First-principles data

Br5PRb2, thin film exposing the (100) face, ≈12-Å-thick layer with the outermost Br substituted by I, indices in the ordered crystal's lattice basis
functional: HSE12s
calculated E_g: 2.8 eV